r2SCAN run on cubic Sc2O3, complex formed by a substitutional F impurity at the O site and a substitutional N impurity at the O site (F_O–N_O), q = 0, point group C1 finished: mean distance from N to 4 Sc neighbours (for the defect's N) = 2.074 Å, mean distance from F to 2 Sc neighbours (for the defect's F) = 2.169 Å, net spin moment = 0 μB